DFT (r2SCAN) predicts that Ti2O3 (Ia-3) has a formation energy from the elements of -3.11 eV per atom. Experimentally, Ti2O3 (R-3c) has a formation enthalpy of -1521.6 kJ/mol (298 K).

DFT (r2SCAN) predicts that tetragonal Pd3AgGe (I4/mmm) has a cell volume per atom of 15.9 Å3/atom.

DFT (r2SCAN) gives HfGe2N4 (P4122) a net magnetization of 0.00 μB/atom.

r²SCAN+rVV10 gives GaHF4 (P-1) a net magnetization of 0.00 μB/atom.

DFT (r2SCAN) gives tetragonal Co6PdPt (P4/mmm) a modulus of rigidity (G) of 99 GPa and a Young's modulus of 258 GPa.

DFT (r2SCAN) gives tetragonal FeRhAl2 (P4/mmm) a density ρ of 6.84 g/cm^3, an E_hull (compound itself excluded from the hull) of 45 meV/atom, a cohesive energy of 4.98 eV per atom and an electronic DOS g(EF) of 0.40 per eV per atom.

r²SCAN+rVV10 gives trigonal BiGeNbSe6 (P-31m) a formation energy from the elements of -0.38 eV per atom.

DFT (r2SCAN) predicts that Ni6AlSi (P-6m2) has a calculated VBM–CBM gap of 0.00 eV.

DFT (r2SCAN) gives Zr3Nb2Ge3 (Cmcm) a modulus of rigidity (G) of 71 GPa and a Young's modulus of 184 GPa.

DFT (r2SCAN) gives tetragonal NaSrNbVO6 (I4_122) an E_hull (compound itself excluded from the hull) of 43 meV/atom and an electronic DOS g(EF) of 0.10 per eV per atom.

DFT (r2SCAN) gives orthorhombic SrBiNbO5 (Pna2_1) a net magnetization of 0.00 μB/atom.

r²SCAN+rVV10 gives tetragonal vanadium monotelluride (P4/nmm) a largest local moment of 1.75 μ_B and a magnetisation μ0M of 0.00 T.